At the r2SCAN+rVV10 level, monoclinic WMgNa4O6 (#5) shows an atomic volume of 11.1 A^3/atom.